{"compound": "Ta4B7P", "space_group": "P6/mmm, hexagonal", "system": "widely separated impurity pair", "method": "HISS", "DOS within ~0.4 eV of E_F [states/eV per atom]": 0.270}
{"compound": "copper(I) dicyanamide", "space_group": "Cmcm, orthorhombic", "system": "substitutional iridium on the copper site, 25% Ir substitution", "method": "rVV10", "remark": "doubtful: the moment doesn't fit the electron count, so bands are partly filled on this k-mesh", "total magnetization of the cell [μ_B]": 1.222, "max. atomic spin moment m_s [μ_B]": 0.578}
{"compound": "1T-platinum diselenide", "system": "substitutional aluminum on the platinum site, substitution level 1/9", "method": "PET-OMat-S (machine-learned potential)", "remark": "doubtful: it includes the strain energy of another functional's geometry", "substitution energy [eV]": -0.64}
{"compound": "ytterbium trialuminide", "system": "slab model of the (311) surface, ca. 8 Å thick, outermost aluminum exchanged for gallium", "method": "DFT-PBEsol", "work function [eV]": 3.47}
{"compound": "cadmium diphosphide", "space_group": "Pna21, orthorhombic", "system": "substitutional titanium on the cadmium site, substitution level 1/8", "method": "DFT-PBEsol", "total magnetization of the cell [μ_B]": 2, "max. atomic spin moment m_s [μ_B]": 1.198}
{"compound": "Au3In4Sn2", "space_group": "I-4m2, tetragonal", "system": "neutral carbon in an interstitial position, 45-atom simulation cell, with respect to the elemental phases", "method": "hybrid DFT (HSE06)", "remark": "doubtful: it includes the strain energy of another functional's geometry", "E_form [eV]": 4.13}
{"compound": "TiTa5Al2C4", "space_group": "P-3m1, trigonal", "method": "hybrid DFT (HSE06)", "formation enthalpy [eV per atom]": -0.77}
{"compound": "SrMg2AuGa(100) surface", "space_group": "I4mm, tetragonal", "system": "4.4 Å thick layer", "method": "hybrid DFT (HSE06)", "work function [eV]": 2.89}
{"compound": "Ir7Rh2(11-20) surface", "space_group": "P-31m, trigonal", "system": "9.4 Å thick layer", "method": "DFT (r2SCAN)", "surface energy per unit area [J/m2]": 2.93}
{"compound": "PdIn2(111) surface", "space_group": "Fm-3m, cubic", "system": "7.3 Å thick layer", "method": "DFT (r2SCAN)", "computed VBM–CBM gap [eV]": 0.00}
{"compound": "TiRhCuSn", "space_group": "F-43m, cubic", "system": "substitutional hafnium on the titanium site, substitution level 1/8", "method": "DFT-PBEsol", "substitution energy [eV]": -0.13}
{"compound": "A15 Mo3Pt", "space_group": "Pm-3n", "system": "Ir substituting for Pt, 25% Ir", "method": "rev-vdW-DF2", "remark": "doubtful", "DOS within ~0.4 eV of E_F [states/eV per atom]": 1.051}
{"compound": "Ga8Se3S5", "space_group": "P1", "system": "neutral Ga vacancy (site 1 of 8), 32-atom cell", "method": "r2SCAN+D3(BJ)-ATM", "remark": "doubtful", "total magnetization of the cell [μ_B]": 1}
{"compound": "CdHgZn3Se5", "space_group": "Imm2, orthorhombic", "method": "DFT-PBEsol", "volume [Å^3/atom]": 24.7}
{"compound": "RuAgBi2O6", "space_group": "R3, rhombohedral", "system": "neutral copper in an interstitial position, 30-atom supercell", "method": "BLYP+U", "remark": "doubtful: the moment doesn't fit the electron count, so bands are partly filled on this k-mesh", "total magnetization of the cell [μ_B]": 5.402, "max. atomic spin moment m_s [μ_B]": 1.674}
{"compound": "CdSn3Se4", "space_group": "R-3m, rhombohedral", "method": "DFT (LDA)", "remark": "doubtful: it includes the strain energy of another functional's geometry", "formation enthalpy [eV per atom]": -0.38}